First-principles data

formula & space group & case & functional & nearest-neighbour Ni–P distance, charge state 0 [Å] & Ni displacement from the ideal lattice site, charge state 0 [Å] & nearest-neighbour Ni–P distance, charge state -1 [Å] & Ni displacement from the ideal lattice site, charge state -1 [Å] & nearest-neighbour Ni–P distance, charge state -2 [Å] & Ni displacement from the ideal lattice site, charge state -2 [Å] \\
\hline
InAl3P4 & P-43m & Ni on In's site, an ordered alloy & DFT-HSE06 & 2.31 & 0.01 & 2.34 & 0.11 & 2.32 & 0.05 \\